Q: What does HSE give for Ge substituting for Si in FeSi2 (P4/mmm) (1 in 16)?
A: The energy of substitution is 0.7 eV.

Q: What does PET-OMat-S (machine-learned potential) give for a Ni-for-Mn substitution (Ni_Mn) in MnAu₂Al (P4/mmm, no. 123) (1 out of 8) (remark: not the ground state; doubtful: it relaxed to a cell whose proportions differ from the given one's by over 8%)?
A: The energy of substitution is -0.1 eV.